When hexagonal Mo3NaTe3 [P6_3/m, hexagonal] is calculated with r2SCAN+rVV10, the density is 6.76 g/cm³, the energy above competing phases is -62 meV/atom and the cohesive energy is 4.29 eV/atom.